First-principles data

formula & space group & functional & result \\
\hline
Ni(N$_2$H$_5$)$_2$(SO$_4$)$_2$ & P-1 & r²SCAN+U+rVV10 & average net Bader charge per Ni atom 1.38 e; average net Bader charge per N atom -0.79 e; average net Bader charge per H atom 0.50 e; average net Bader charge per S atom 4.07 e; average net Bader charge per O atom -1.42 e \\
cubic Ti6IrBi & Pm-3, cubic & DFT-r2SCAN & closest Ti–Ti contact distance 2.40 angstrom; NN Ti–Ir separation 2.84 angstrom; NN Ti–Bi separation 2.91 angstrom \\
La$_2$Cu$_4$ZnGa$_3$ & P-4m2 & DFT-r2SCAN & R at λ = 450 nm 50 %; R at λ = 550 nm 53 %; R at λ = 633 nm 61 %; R at λ = 650 nm 62 % \\
Ba$_8$Au$_2$Ga & Cm & DFT-r2SCAN & resistivity–mean free path product along the worst axis 78.1 ×10⁻¹⁶ Ω m²; degree of spin polarization of the current 32 % \\
Mg2InCr3S8 & R-3m & DFT-r2SCAN & max. atomic-sphere spin moment m$_s$ 2.79 Bohr magnetons \\
Cu$_2$SbTe & P-6m2 & DFT-r2SCAN & Cu 3d contribution to N(E$_F$) in states per eV per Cu atom 0.15; Sb 5s contribution to N(E$_F$) in states per eV per Sb atom 0.033; Sb 5p contribution to N(E$_F$) in states per eV per Sb atom 0.80; Te 5s contribution to N(E$_F$) in states per eV per Te atom 0.038; Te 5p contribution to N(E$_F$) in states per eV per Te atom 0.38 \\
C$_8$H$_4$MnO$_4$ & P2/c & r²SCAN+rVV10 & m*$_e$ (∥ layers) 15 m₀; conduction-band density-of-states effective mass 8.1 m₀; effective conduction band density of states (300 K) 5.8e+20 per cm³; energy of the next same-spin conduction band above the lowest conduction band 0.00 eV; effective mass of holes 33 m₀; in-plane hole effective mass m*$_h$,∥ 24 m₀ \\
CoFe(PO$_4$)$_2$ & P1 & r²SCAN+U & C$_{11}$ 169 GPa; C$_{12}$ 118 GPa; C$_{13}$ 111 GPa; C$_{22}$ 196 GPa; C$_{23}$ 115 GPa; C$_{33}$ 222 GPa \\